Computed values

## NiSi$_{3}$P$_{3}$ [P2$_{1}$, monoclinic]
r2SCAN results
ω$_{p}$: 1.88 eV
root-mean-square Fermi velocity: 2.53 ×10⁵ m/s
electrical resistivity times electron MFP: 39.5 ×10⁻¹⁶ Ω m²
minimum unscreened plasma frequency: 1.23 eV
largest principal plasma frequency: 2.47 eV
figure of merit ρλ along the optimal transport axis: 26.4 ×10⁻¹⁶ Ω m²

## LaPt$_{3}$Sn [P4mm, tetragonal]
r2SCAN results
remark: metallic, and in good metals electrons carry most of the heat
K/G: 2.52
longitudinal wave speed c$_{L}$: 3.71 km/s
transverse elastic wave velocity v$_{t}$: 1.89 km/s
average sound velocity: 2.12 km/s
θ$_{D}$: 227 K
amorphous limit of the lattice thermal conductivity: 0.54 W/m·K

## La12Ni6Al [Im-3]
r2SCAN results
3p orbital population per Al atom (occupied states): 2.2
E$_{F}$-referenced center of mass of the occupied Al 3p partial DOS: -1.23 eV

## Ta$_{3}$Mo$_{7}$ [C2/m, monoclinic]
r2SCAN results
perceptual lightness L*: 80
CIE a*: 0.00
CIELAB yellow-blue coordinate b*: -1
colour coordinate C* (CIELAB): 1

## NaLi3V4O12 [C2]
r2SCAN results
calculated bandgap energy: 3.42 eV

## AgZn$_{2}$GaSe$_{4}$ [Pm, monoclinic]
r2SCAN results
electronic density of states at the Fermi level N(E$_{F}$): 0.004 per eV per atom

## BaZnAl$_{3}$ [I4mm, tetragonal]
r2SCAN results
imaginary part of the interband dielectric function at 3 eV: 17
imaginary part of the interband dielectric function at 5 eV: 5.3

## V2MnRh3 [Cmmm]
r2SCAN results
electronic density of states at the Fermi level N(E$_{F}$): 0.64 per eV per atom

## Cu$_{2}$AsSeS$_{2}$ [Cmc2$_{1}$, orthorhombic]
r2SCAN results
average volume of copper atoms by Bader partitioning: 13.9 Å3
average volume of arsenic atoms by Bader partitioning: 21.0 Å3
average volume of selenium atoms by Bader partitioning: 27.7 Å3
average volume of sulfur atoms by Bader partitioning: 22.9 Å3

## Zr$_{6}$MoAu [I4/mmm, tetragonal]
r2SCAN results
imaginary part of the interband dielectric function at 3 eV: 16
imaginary part of the interband dielectric function at 5 eV: 8.4

## Pd$_{3}$Au$_{4}$Bi [Immm, orthorhombic]
r2SCAN results
6p orbital population per Bi atom (occupied states): 3.1
E$_{F}$-referenced center of mass of the occupied Bi 6p partial DOS: -4.28 eV

## ScAu$_{2}$In [Fm-3m, cubic]
r2SCAN results
unscreened Drude ħω_p: 6.13 eV
energy of the lowest-lying plasmon: 11.87 eV
plasmonic quality factor −ε$_{1}$/ε$_{2}$ at 633 nm: 0.66
solar energy absorption of an opaque layer: 35 %
daylight transmittance of a 10 nm film: 32 %
avg. Im ε$_{inter}$ for λ from 800 to 2500 nm: 30

## Sr$_{2}$Cu$_{3}$In [Fmmm, orthorhombic]
r2SCAN results
volume-normalised absorption cross-section of a small spherical particle in water over 400–700 nm: 30 μm²/μm³
volume-normalised absorption cross-section of a small spherical particle in water over 700–1350 nm: 6.5 μm²/μm³

## FrTaB$_{2}$O$_{6}$ [Pmn2$_{1}$, orthorhombic]
r2SCAN results
average electron effective mass: 0.81 m₀

## C$_{13}$H$_{17}$NO$_{3}$ [Cc, monoclinic]
r2SCAN+rVV10 results
m$_{h}$* (10° from a): 29 m₀

## CeThTiN$_{4}$ [Cmcm, orthorhombic]
r2SCAN results
5d orbital population per Ce atom (occupied states): 1.5
occupied Ce 5d band centre relative to the VBM: -2.94 eV
4f orbital population per Ce atom (occupied states): 1.0
occupied Ce 4f band centre relative to the VBM: -1.51 eV
6d orbital population per Th atom (occupied states): 1.6
occupied Th 6d band centre relative to the VBM: -3.17 eV